Task: estimate the RPBE result for Fe5Ni7(001) surface in C2/m, #12 (slab: large).
Answer: adsorption energy of O by RPBE 0.03 eV

Task: estimate the RPBE result for Cu5Hg2Pd2(010) surface in Cmmm, #65 (remark: relaxed again to a volume 8% larger than its try's).
Answer: adsorption energy of O by RPBE 2.49 eV, adsorption energy of OOH by RPBE 4.14 eV and adsorption energy of O less that of OOH by RPBE -1.64 eV

Task: estimate the RPBE result for the (001) surface of Mo5SiB2 in I4/mcm.
Answer: adsorption energy of O by RPBE -1.52 eV

Task: estimate the RPBE result for the (001) surface of Na9Ir8O24 in P-1 (slab: large) (remark: relaxed again to a volume 9% larger than its try's).
Answer: adsorption energy of O by RPBE 3.22 eV, adsorption energy of OOH by RPBE 4.39 eV and adsorption energy of O less that of OOH by RPBE -1.17 eV

Task: estimate the RPBE result for the (001) surface of TaAgAl in P4/nmm.
Answer: adsorption energy of O by RPBE 1.53 eV

Q: What does RPBE give for the (0001) surface of Hf4Sn2N3 in P-3m1?
A: The adsorption energy of O by RPBE is 0.97 eV, the adsorption energy of H2O by RPBE is -0.05 eV and the adsorption energy of O less that of H2O by RPBE is 1.02 eV.

Q: What does RPBE give for η-AuSn4(010) surface in Ccce, #68?
A: The adsorption energy of O by RPBE is 0.59 eV, the adsorption energy of CO by RPBE is 0.03 eV and the adsorption energy of O less that of CO by RPBE is 0.56 eV.

Q: What does RPBE give for In5Rh3SiTe in Fmm2, #42 (remark: −0.25 eV and −0.24 eV on other faces)?
A: The adsorption energy of O by RPBE is 0.61 eV.

Task: estimate the RPBE result for Al3Au2Bi(0001) surface in P-3m1, #164 (slab: large).
Answer: adsorption energy of O by RPBE 1.52 eV

Q: What does RPBE give for the (0001) surface of Co2IrPt2 in R-3m (slab: large)?
A: The adsorption energy of O by RPBE is 2.42 eV.

Task: estimate the RPBE result for the (21-31) surface of MgNi21In6N7 in R-3.
Answer: adsorption energy of O by RPBE 0.17 eV, adsorption energy of CO by RPBE -1.50 eV and adsorption energy of O less that of CO by RPBE 1.67 eV

Q: What does RPBE give for NScTa(001) surface in P4/nmm, #129 (slab: large)?
A: The adsorption energy of O by RPBE is -1.11 eV.

Task: estimate the RPBE result for C2N2NaW3(0001) surface in P63/mmc, #194 (slab: large).
Answer: adsorption energy of O by RPBE 0.73 eV

Q: What does RPBE give for AgAu3Ni2Pt4(001) surface in C2/m, #12 (slab: large)?
A: The adsorption energy of O by RPBE is 2.72 eV, the adsorption energy of OOH by RPBE is 4.36 eV and the adsorption energy of O less that of OOH by RPBE is -1.64 eV.

Task: estimate the RPBE result for the (110) surface of Co3Si in Fm-3m.
Answer: adsorption energy of O by RPBE 0.06 eV, adsorption energy of N by RPBE -0.27 eV and adsorption energy of N less that of O by RPBE -0.33 eV

Task: estimate the RPBE result for Cu3Ir2(001) surface in P4/nmm, #129 (slab: large).
Answer: adsorption energy of O by RPBE 0.71 eV, adsorption energy of CO by RPBE -0.87 eV and adsorption energy of O less that of CO by RPBE 1.58 eV

Q: What does RPBE give for BiMn3Sn(011) surface in Pnma, #62?
A: The adsorption energy of O by RPBE is -0.84 eV, the adsorption energy of CO by RPBE is -1.37 eV and the adsorption energy of O less that of CO by RPBE is 0.52 eV.

Task: estimate the RPBE result for Au2Hg2InPd9Sb2(010) surface in Cmmm, #65.
Answer: adsorption energy of O by RPBE 2.73 eV, adsorption energy of OOH by RPBE 4.30 eV and adsorption energy of O less that of OOH by RPBE -1.56 eV

Q: What does RPBE give for the (301) surface of In8Bi in I4/mmm (remark: relaxed again to a c axis 7% longer than its try's)?
A: The adsorption energy of O by RPBE is 0.76 eV, the adsorption energy of CO by RPBE is -0.01 eV and the adsorption energy of O less that of CO by RPBE is 0.77 eV.

Q: What does RPBE give for Ba2FeMo2NiO12Sr2(0001) surface in R-3m, #166?
A: The adsorption energy of O by RPBE is 0.57 eV.

Task: estimate the RPBE result for Pt3Th(0001) surface in P63/mmc, #194.
Answer: adsorption energy of O by RPBE 0.57 eV, adsorption energy of CO by RPBE -0.86 eV and adsorption energy of O less that of CO by RPBE 1.42 eV

Task: estimate the RPBE result for Heusler Co2MnSn(110) surface (slab: large).
Answer: adsorption energy of O by RPBE -0.44 eV

Q: What does RPBE give for the (100) surface of Ni3PtN in Pm-3m?
A: The adsorption energy of O by RPBE is 0.92 eV, the adsorption energy of CO by RPBE is -1.64 eV and the adsorption energy of O less that of CO by RPBE is 2.56 eV.

Task: estimate the RPBE result for B4Mo4Si(100) surface in P-4m2, #115.
Answer: adsorption energy of O by RPBE -1.48 eV